ScMg2SbO6 (R3)
functional: r²SCAN
remark: doubtful
mh* (harmonic average over directions): 2.652 m₀

Nb3Mn (P4/nmm)
functional: GGA-PBEsol
remark: not the ground state
density of states N(E) averaged over approximately EF ± 0.2 eV: 1.264 states/eV per atom
spin polarization near the Fermi level: 23.00 %
maximum local spin moment: 0.920 μB

HfZnCu2S4 (Pmn21)
functional: PET-OMat-S+D3(BJ) (machine-learned potential)
remark: without LO-TO splitting
highest optical phonon frequency at Γ: 379 cm⁻¹

CaBeTe2 (I-42d)
functional: HSE
calculated VBM–CBM gap: 2.47 eV

Al5Cu2Ag2Rh (Cm)
functional: r2SCAN+rVV10
density of states N(E) averaged over approximately EF ± 0.2 eV: 0.259 states/eV per atom

carbon dioxide-III, under 2 GPa
functional: rVV10
lowest zone-center optical phonon frequency (negative if imaginary): 74.19 cm⁻¹

FeTl3 (P42/mnm)
functional: GGA-PBEsol
density of states N(E) averaged over approximately EF ± 0.4 eV: 0.551 states/eV per atom
spin polarization near the Fermi level: -2.53 %
maximum local spin moment: 2.294 μB

Hf2O (P-3m1)
functional: LDA
density of states N(E) averaged over approximately EF ± 0.2 eV: 0.267 states/eV per atom
mean magnitude of the group velocity on the Fermi surface: 5.652 10⁵ m/s

Ag2B2S3Se (P1), P1 order with 42% unlike pairs
functional: r²SCAN
mh* (harmonic average over directions): 0.882 m₀
E_rel (reference: C2 ordering, 46% unlike pairs): 2.738 meV per atom

Mo2S2SeTe, 2D form
functional: HSE
remark: doubtful
E_vac − E_CBM: 4.18 eV

NbRhCo4 (F-43m), spins tetrahedral
functional: LDA
magnetic moment: 0.00 Bohr magnetons per atom

Ga5Ir2 (C2/c), under uniaxial strain of -1% in the [010] direction
functional: r²SCAN
cell parameter a: 13.14 Å
b lattice parameter: 4.730 Å
cell parameter along the c axis: 7.488 Å
ρ: 10.79 g/cc
⟨dNN⟩: 2.506 Å
min. Ga–1NN distance: 2.464 Å

AuAg3Ti3 (Cmcm), Cmcm chemical order, 56% hetero-pairs
functional: GGA-PBEsol
density of states N(E) averaged over approximately EF ± 0.4 eV: 0.667 states/eV per atom
spin polarization near the Fermi level: 8.03 %
maximum local spin moment: 0.310 μB

MnTl2SiTe4 (I-42m)
functional: r2SCAN+rVV10
mh* (harmonic average over directions): 0.569 m₀
maximum local spin moment: 4.483 μB

CdPbTe2 (P3m1)
functional: GGA-PBEsol
mean atomic volume: 39.2 Å³/atom

MnCoBi3 (Cmmm)
functional: GGA-PBEsol
magnetic moment: 0.76 Bohr magnetons per atom